Q: What does AK13 give for NaKTe (F-43m) (remark: doubtful)?
A: The direction-averaged hole mass mh (harmonic mean) is 3.875 m_e.